Calculated properties

## rhombohedral LaAlO3, Si_{Al}-Va_{La}, in its lowest form at each charge
hybrid DFT (HSE06) results
remark: rough, as the host's stress is far from linear; the supercell may bias an open shell's anisotropy; its two charges lie on unlike sites or axes; it may have changed its form; not checked against measurements
CTL (-1/-2) from the valence band edge at +1% strain, [100] uniaxial loading, most favourable orientation: 0.671 eV